Simulation summary

Crystal  System  Functional  Remark  CBM depth below vacuum [eV]
CrBr₃  2D form, under an in-plane biaxial strain of +1%  optB86b-vdW  -  4.89
PbPS3  sheet  optB86b-vdW  -  4.20
GeS  2D form  PBEsol+D3(BJ)  doubtful: it relaxed to a cell whose proportions differ from the given one's by over 8%  3.37
ordered W₀.₂₅Mo₀.₇₅O₃  2D form, +2% in-plane uniaxial strain perpendicular to the shortest lattice vector  HSEsol  doubtful  8.03
ZrS2  sheet, +2% biaxial strain in its plane  r²SCAN  -  5.13
HfBr₂  2D form  GGA-PBEsol  -  3.40
HfZrS4  sheet, +3% uniaxial strain in its plane, at right angles to a shortest lattice vector  GGA-PBE  -  5.21
GeBiSbSe₄  2D form  WC  doubtful  4.92